First-principles data

According to TASK, interstitial C near the interface of SiO2 on the polar faces of 4H-SiC (model 3) (0.6 Å into the amorphous SiO2 from interface 2, the C face, (000-1), of 4H-SiC against SiO2, bonded to 1 C + 1 O at charge +2, bonded to 1 C + 1 H + 1 O + 1 Si at charge -2) (remark: one site in one model; one charge is only metastable; includes a wider rearrangement of the stack; the defect moves or rebonds away from this site; the same calculation in HSE06 missed its lab check) has a Fermi level above the 4H-SiC VBM at which charge states 0 and -1 have equal formation energy of 3.35 eV and a Fermi level above the 4H-SiC VBM at which charge states 0 and -2 have equal formation energy of 3.14 eV.